Calculated properties

According to HSE06, vanadium-site Y in CsCl-type VRu (1 in 16) has an energy of substitution of 0.54 eV.

At the PBEsol level, Pt-site Fe in tetragonal Y2Pt2Sn [No. 127] (1 in 12) shows a spin polarization P close to the Fermi level of -13.02 %.

At the r²SCAN level, monoclinic Ba6SeS4 [No. 12] shows a ΔH_f of -2.16 eV/atom.

According to HSEsol, the (110) face of tetragonal VIr2Zn [No. 123] (5.9 Å film) (remark: doubtful) has a near-Fermi-level density of states (DOS, window half-width ≈ 0.2 eV) of 0.568 states/eV per atom.

At the r²SCAN level, Au-site Ni in rhombohedral LaPdAuIn [No. 160] (1 in 8) shows an a-axis length of 4.735 Å, a length of lattice vector c of 13.94 Å, a mean dopant–neighbour distance over the 10 closest atoms of 2.906 Å and a ΔV_atom/V_atom of -2.645 %.

At the mTASK level, the (101) face of tetragonal Rb2PdI6 [No. 87] (19.0 Å film) shows an E_vac − E_VBM of 5.77 eV.

According to HSE06, the (100) face of monoclinic Fe5O8 [No. 12] (14.3 Å film) (remark: doubtful: the run may have ended in a false, metastable or unconverged electronic or spin state) has a computed E_g of 1.61 eV.

At the optPBE-vdW level, the (010) face of monoclinic K5AuCl4 [No. 12] (6.7 Å film) shows an EA of 2.09 eV.

According to r²SCAN, a neutral Ti-on-Rh antisite defect in tetragonal BaTiRhP2 [No. 119] (25-atom cell) has an average outward movement of the atoms coordinating the defect site of 0.019 Å and a maximum host-atom displacement Δr_max of 0.112 Å.

At the MACE-MPA-0 (machine-learned potential) level, monoclinic SrMgZn3O5 [No. 8] shows a V/N of 11.9 Å3/atom.

According to r²SCAN, the (100) face of monoclinic Ca2Hf3O8 [No. 12] (5.2 Å film) has a γ_surf of 0.86 J m⁻².

According to r²SCAN+D4, a neutral vacancy on the Hg sublattice in tetragonal Cd2HgZnS4 [No. 82] (32-atom cell, from the pure elements) has an energy of formation of 3.28 eV.